Computed values

With PBEsol + Landauer transport, we obtain for Co substituting for Al at the (211) twin boundary in θ-CuAl2 (with 1.36 solute atoms per square nanometre) (remark: the same calculation in r2SCAN missed its lab check on pure metals' clean boundaries; may include another fault beside the boundary; what a magnetic solute adds depends strongly on the functional; the functionals differ on the solute's moment; may not be converged; its magnetic state is unsure) a specific resistance added to the clean boundary's of 0.179 fΩ m², a specific resistance of 1.05 fΩ m², a mean electron reflection probability of 50.8 % and a Landauer conductance per area of 0.4857 ×10¹⁵ S/m². Calculations on Rh(211) with adsorbed CHCCCH2CHC with RPBE//rev-vdW-DF2 (remark: the same calculation in rev-vdW-DF2 missed its lab check) yield a formation energy (against CH4(g) and H2(g)) of 7.58 eV. With hybrid DFT (HSE06), we obtain for a N interstitial in wurtzite AlN (space group P6_3mc) (charge 0, spin 1/2, about Cs symmetry, nucleus: Al with 4 N at 1.83 to 1.88 Å, 1.83 Å from the atom with the most spin) a quadrupole coupling eQVzz/h of ²⁷Al of 8.96 MHz, a field-gradient asymmetry η of 0.16, a net spin on the atom (in its Voronoi cell) of -0.003 electrons, a net s spin on the atom (in its PAW sphere) of -0.003 electrons, a net p spin on the atom (in its PAW sphere) of -0.005 electrons and a net d spin on the atom (in its PAW sphere) of 0.002 electrons. Calculations on gaseous Rh(C5Me5) (name: (pentamethylcyclopentadienyl)rhodium) with ωB97M-V//ωB97X-D3(BJ) yield a C 2p share of the orbital emptied by vertical ionization of 48 %, a Rh 4d share of the orbital emptied by vertical ionization of 43 %, a H 1s share of the orbital emptied by vertical ionization of 5 % and a root-mean-square radius of the orbital emptied by vertical ionization of 1.9 Å. Calculations on an O atom (bonded to 4 In; to 3 In without the defect; 2.89 Å from the defect) at interstitial H (charge -1; as H on metal; nearest metals In at 1.7 Å, In at 2.0 Å, In at 3.0 Å, In at 3.1 Å and In at 3.1 Å) in amorphous In2O3 with DFT (r2SCAN) (remark: not checked against measurements; a learned potential made the glass; usually not the lowest form at this charge; includes a lasting rearrangement of the glass; without the cell's charged background, about 0.2 eV higher per unit of positive charge; with the core hole its sign may differ) yield an initial-state O 1s binding-energy shift (relative to its element's mean in the defect-free film) of -0.17 eV and an initial-state O 1s binding-energy shift (relative to the same atom without the defect) of -0.10 eV. Calculations on the reaction MoO2Cl2 → MoO2Cl* + Cl* at a full inhibitor layer of (dimethylamino)trimethylsilane (bound by SiMe3(NMe2) → SiC3H9* + C2H6N*; 1.3 per nm²), less one molecule per cell, on bare C54-TiSi2(001) (1.57 nm² cell) with r2SCAN+rVV10 (remark: not checked against measurements; the slab has a lower form) yield a reaction energy (from the separated reactants to the adsorbed products) of -5.14 eV. Calculations on the L12 Al3Sc(111) / 7 atomic planes of Ta-terminated rock-salt TaN(111) / L12 Al3Sc(111) junction (listed from the bottom up, matched at 4:13:4 surface cells, strained by up to 2.1%, each crystal's close-packed rows turned from the last one's by 14° then 14°, the two leads twinned) with LAK + Landauer transport (remark: the same calculation in r2SCAN missed its lab check on sharp joins of pure metals; an idealized interface) yield a specific resistance of 3.71 fΩ m², a mean electron reflection probability of 66.7 % and a Landauer conductance per area of 0.1798 ×10¹⁵ S/m². Calculations on gaseous NiBr (name: nickel monobromide) with r2SCAN-D4//ωB97X-D3(BJ) (remark: not checked against measurements; a ground state's spin is unsure) yield an adiabatic ionization energy of 8.55 eV. With ωB97M-V//ωB97X-D3(BJ), we obtain for the gas-phase dissociation C2F5CH2OH⁻ (in loosely held pieces) → CF3CF2CH2⁻ (much stretched) + OH (parent molecule: 2,2,3,3,3-pentafluoro-1-propanol) (remark: not checked against measurements) a dissociation energy at 0 K of 2.47 eV. Calculations on the reaction SiH4(g) → SiH3* + H* (dissociative adsorption) at neighbouring atoms of two dimers in one row (bare Ge and bare Ge) on clean germanium (001) surface with a 2×1 reconstruction (surface supercell of 2.56 nm²) with HSE06-D3(BJ)//r2SCAN+rVV10 (remark: r2SCAN+rVV10 missed its lab check on barriers; a lower path may exist) yield an activation barrier (from the adsorbed state) of 0.73 eV, a transition-state energy (relative to the separated reactants) of 0.25 eV, a reverse barrier of 1.61 eV and an overall barrier (largest rise from any state to a later one) of 0.73 eV. Calculations on wz-AlN with a cation-site La concentration of 25% (0 GPa, Al36La12N48 quasirandom supercell, single configuration, one polar domain) with DFT-PBEsol (remark: the same calculation in r2SCAN+rVV10 missed its lab check) yield a piezoelectric constant d33 of 8.4 pm/V, a piezoelectric constant d31 of -4.6 pm/V, a piezoelectric constant d15 of -10.5 pm/V and a piezoelectric constant d33,f of a clamped film (along c) of 4.86 pm/V. With rev-vdW-DF2, we obtain for the reaction TiF2* + H* → TiF* + HF* on N/Ti-terminated TiN(100) (remark: this method missed its lab check; freeing the products takes more than this barrier; a reactant or product has no intact minimum) an activation barrier from the separately adsorbed reactants of 2.44 eV.